When La4InSnGe4 in P4/m is calculated with PBE+D3(BJ), the electronic density of states near the Fermi level (within about 0.4 eV) is 0.481 states/eV per atom.
We ran PBEsol+SOC on Cu2Th in P6/mmm and found that its electronic density of states near the Fermi level (within about 0.4 eV) is 0.761 states/eV per atom.